BiCu in Pmma, #51, free-standing 2D crystal, layer number N = 1 by r2SCAN+D3(BJ) => cleavage energy 0.56 J/m2
scandium thiophosphate (ScPS<sub>4</sub>) in P-1, #2, free-standing 2D crystal, layer number N = 1 by rVV10 => cleavage energy 0.31 J/m2
Pt<sub>3</sub>TeS<sub>5</sub> in Cm, #8, free-standing 2D crystal, layer number N = 1 by r2SCAN+D3(BJ) => cleavage energy 0.43 J/m2
Ge<sub>2</sub>Te<sub>3</sub> in P-31m, #162, free-standing 2D crystal, 2 layers thick by r2SCAN+rVV10 => cleavage energy 0.34 J/m2